Simulation summary

Formula	Case	Method	Remark	Initial-state N 1s core-level binding energy shift relative to the pristine crystal for an atom 2.0 Å from the defect center [eV]	Initial-state ΔEB(N 1s) w.r.t. perfect crystal (avg. of 2 atoms at r = 2.3 Å from defect center, lower-valued of 2 site types at this r) [eV]	N 1s BE(defective) − BE(pristine), initial state only, single atom, higher-valued of 2 kinds of site at 2.3 Å from the defect centre [eV]	Initial-state N 1s core-level binding energy shift relative to the pristine crystal for an atom 3.3 Å from the defect center [eV]	Mean initial-state N 1s binding energy shift of 2 atoms at 3.5 Å from the defect centre, relative to the pristine crystal [eV]
gallium nitride	defect pair of F in an interstitial position and substitutional Mg on the Ga site (F_i–Mg_Ga), charge 0	DFT (r2SCAN)	such values missed their lab check	-1.01	-0.89	2.27	0.20	0.13